DFT results

formula  symmetry  theory  ε1 at 633 nm  ε″(633 nm)
Ta₂VW  #225  r2SCAN meta-GGA  1.7  17
Ca2RhPt3Al4  P-4m2  r2SCAN meta-GGA  -9.5  15
Sc₃Zr₂N₄  #12  r2SCAN meta-GGA  -0.08  12
La₂SbN  #129  r2SCAN+rVV10  12  6.6